Ga-doped Ge (10^19.4 cm⁻³) grown at 900 °C was studied in VASP (PBEsol with hybrid band edges) (remark: in holes, at the solubility limit), where its log10 of the maximum achievable doping in cm⁻³ equals 20.67.
SiC (polytype 4H, dopant Al, dopant concentration 10^18.9/cm³, growth temp. 2200 °C, anion share 0.8) was studied in our DFT code (r²SCAN) (remark: in holes, at the solubility limit), where its log10 of the maximum achievable doping in cm⁻³ equals 20.62.